Calculated properties

- FrRb₂PtO₄ (space group No. 71): r²SCAN mean electron mass 17.00 m_e
- BaPtZn₂ (space group No. 166): r²SCAN permittivity at 633 nm (ε1) -5.7, permittivity at 633 nm (ε2) 10
- Mg₄AgIn₂ (space group No. 65): r²SCAN interband ε2 (3 eV) 9.0, interband ε2 (5 eV) 1.4
- C14H9ClN4O2 (space group P21): r2SCAN+rVV10 energy of formation 0.0 eV/atom
- Co₄Ir₃ (space group No. 139): r²SCAN nearest neighbours (Co–Co) 2.41 Å, nearest neighbours (Co–Ir) 2.59 Å
- ScIr₃B₃ (space group No. 176): r²SCAN interband ε2 (0.5 eV) 70, interband ε2 (0.75 eV) 39, interband ε2 (1 eV) 29, interband ε2 (1.25 eV) 26, interband ε2 (1.5 eV) 24, interband ε2 (2 eV) 16
- Hf₂Co₄P₃ (space group No. 189): r²SCAN states at the Fermi level per eV per atom of its element (Hf 5d) 0.22, states at the Fermi level per eV per atom of its element (Co 3d) 0.57, states at the Fermi level per eV per atom of its element (P 3p) 0.14
- Mg₈RhPd₂ (space group No. 12): r²SCAN field gradient Vzz (Rh) -2.16 ×10²¹ V/m², field gradient's asymmetry (Rh) 0.40, field gradient Vzz (Pd) 2.28 ×10²¹ V/m², field gradient's asymmetry (Pd) 0.39, quadrupole coupling size (Pd) 36.4 MHz, highest NQR line (Pd) 10.6 MHz